| compound | space group | method | shear modulus [GPa] | Young's modulus [GPa] | Poisson ratio | density [g/cm³] | hydrostatic bulk modulus [GPa] | universal anisotropy index |
|---|---|---|---|---|---|---|---|---|
| Ag7Zn | Fm-3m | r2SCAN | 27.2 | 74.9 | 0.38 | 10.1 | 104 | 2.0 |